| crystal | space group | functional | reflectance at a wavelength of 450 nm [%] | reflectance at a wavelength of 550 nm [%] | reflectance at a wavelength of 633 nm [%] | reflectance at a wavelength of 650 nm [%] |
|---|---|---|---|---|---|---|
| Ca2Pd2ZnAl | Ibam, No. 72 | r²SCAN | 59 | 74 | 76 | 77 |
| Ta3Nb3Pd2 | C2/m, No. 12 | r²SCAN | 58 | 62 | 65 | 66 |
| CsCo2S2 | I4/mmm, No. 139 | r²SCAN | 16 | 35 | 25 | 23 |
| Y2Rh4In3 | Cmce, No. 64 | r²SCAN | 49 | 55 | 57 | 57 |
| YMg6Cu6 | Immm, No. 71 | r²SCAN | 49 | 69 | 78 | 79 |
| BaCaLa2In4 | R-3m, No. 166 | r²SCAN | 58 | 67 | 66 | 64 |
| RhGeO4 | Cmmm, No. 65 | r²SCAN | 21 | 18 | 19 | 19 |
| Sc2RuZn3 | R-3m, No. 166 | r²SCAN | 58 | 55 | 53 | 52 |
| Ca3Pd7As4 | C2/m, No. 12 | r²SCAN | 41 | 45 | 46 | 47 |
| Zr5Ge4 | P63/mcm, No. 193 | r²SCAN | 44 | 51 | 53 | 53 |
| Pt3Cu2Zn | P-3m1 | r²SCAN | 55 | 63 | 62 | 61 |
| TbFe4Al8 | I4/mmm, No. 139 | r²SCAN | 47 | 47 | 52 | 53 |
| ScZr2NiAu2Al3 | Amm2, No. 38 | r²SCAN | 52 | 51 | 54 | 53 |
| Fe3Rh4Ga | P4/mmm | r²SCAN | 57 | 55 | 56 | 56 |
| Hf2InAl | P4/mmm | r²SCAN | 45 | 49 | 47 | 47 |
| ScRuPtAl | F-43m | r²SCAN | 39 | 40 | 54 | 55 |
| Sc2ZrNbO | P4/mmm, No. 123 | r²SCAN | 52 | 58 | 59 | 59 |
| Ti10NiSb5 | I422, No. 97 | r²SCAN | 42 | 44 | 47 | 48 |
| Lu3Ru2Ge3 | Cmcm, No. 63 | r²SCAN | 44 | 43 | 46 | 47 |
| G-phase Ti6Ni16Ge7 | - | r²SCAN | 53 | 53 | 58 | 59 |
| CaYPd8B2 | P6/mmm, No. 191 | r²SCAN | 54 | 57 | 62 | 62 |
| V2CSe | P63/mmc | r²SCAN | 43 | 41 | 47 | 49 |
| Cu3Zn4Ga | Pmma, No. 51 | r²SCAN | 75 | 70 | 68 | 68 |
| Ti5Ge2Sb2 | Cmce | r²SCAN | 44 | 42 | 44 | 45 |